Computed values

| Formula | System | Theory | Dipole moment [D] |
|---|---|---|---|
| gaseous InMe(OEt) | name: ethoxo(methyl)indium | ωB97M-V without VV10//ωB97X-D3(BJ) | 1.59 |
| gaseous GeH3(NEt2) | name: (diethylamino)germane | ωB97M-V without VV10//ωB97X-D3(BJ) | 0.66 |